- near-interface Ga dangling bond with three N back-bonds at Si3N4 on both polar faces of Al0.25Ga0.75N, 0.6 Å into the Al0.25Ga0.75N from interface 1, the metal face, (0001), of Al0.25Ga0.75N against Si3N4: HSE (remark: one site in one model; a metastable level; the defect moves or rebonds away from this site; this method failed its lab check on Si and SiC) ε(0/-1) − E_VBM, Al0.25Ga0.75N 2.43 eV, CTL (0/-1) depth below the Al0.25Ga0.75N CBM 1.29 eV, (0/-1) charge transition level above the VBM of amorphous Si3N4 1.69 eV, trap level (0/-1) below E_C of a-Si3N4 2.75 eV
- interstitial hydrogen close to the interface between Al2O3 and Al0.25Ga0.75N(0001), 1.4 Å into the amorphous Al2O3 from interface 1, the Ga face, (0001), of Al0.25Ga0.75N against Al2O3, bonded to 1 H at charge +1, bonded to 1 Al + 1 Ga at charge -1: TASK (remark: one site in one model; a metastable level in HSE06; the defect moves or rebonds away from this site; the same calculation in HSE06 missed its lab check) ε(+1/0) − E_VBM, Al0.25Ga0.75N 2.81 eV